DFT results

Formula & Space group & System & Functional & Remark & Result \\
\hline
Zr2Si (dizirconium silicide) & I4/mcm, No. 140 & Zr–Si vacancy pair & PBEsol & the same calculation in r2SCAN missed its lab check on diffusion in compounds; its lowest form is 2 × Si vacancy plus Si on Zr's site & energy of the saddle point for c-axis diffusion above the unreconstructed defect configuration 0.77 eV \\
AlPd & P213, No. 198 & Al_i & r²SCAN & this method missed its lab check on diffusion in compounds; its lowest form is Al on Pd's site plus Pd interstitial & ETS with the unreconstructed defect as the energy zero 0.13 eV \\